Compound & Symmetry & Functional & Result \\
\hline
Mg3Rh2CuIn3 & P-62m & r2SCAN meta-GGA & Cu-site Vzz 2.10 ×10²¹ V/m²; quadrupole asymmetry parameter for copper 0.00; magnitude of the Cu quadrupole coupling constant 11.1 MHz; highest-frequency Cu NQR line 5.57 MHz; In-site Vzz 12.0 ×10²¹ V/m²; quadrupole asymmetry parameter for indium 0.06 \\
Ir8MnRh2 & No. 12 & r2SCAN meta-GGA & Mn-site Vzz 0.25 ×10²¹ V/m²; quadrupole asymmetry parameter for manganese 0.82; magnitude of the Mn quadrupole coupling constant 1.99 MHz; highest-frequency Mn NQR line 0.543 MHz; Rh-site Vzz -0.37 ×10²¹ V/m²; quadrupole asymmetry parameter for rhodium 0.50 \\